First-principles data

[RPBE] B diffusion along the Σ5 (001) twist grain boundary in bcc Mo (remark: the same calculation in r2SCAN missed its lab check): B interstitial migration barrier along [310] = 1.77 eV, B interstitial migration barrier along [1̄30] = 1.77 eV
[r2SCAN] diffusion of B along the fcc Ir Σ5 (310)[001] symmetric tilt GB (remark: this method missed its lab check): B interstitial migration barrier along [001] = 1.07 eV, B interstitial migration barrier along [13̄0] = 1.02 eV